First-principles data

formula	symmetry	functional	average net Bader charge per Ta atom [e]	average net Bader charge per Fe atom [e]	average net Bader charge per Ru atom [e]
RuFe4Ta	F-43m	r2SCAN	1.19	-0.14	-0.63